crystal & system & functional & remark & quadrupole coupling C_Q of ¹¹⁵In [MHz] \\
\hline
amorphous In-Ga-Zn oxide (In:Ga:Zn = 3:1:2) & In atom (bonded to 5 O at 2.05 to 2.31 Å), defect-free, quenched sample 1 & HSE06 on r2SCAN geometries & such values missed their lab check, which had only other elements; a learned potential made the glass & -220 \\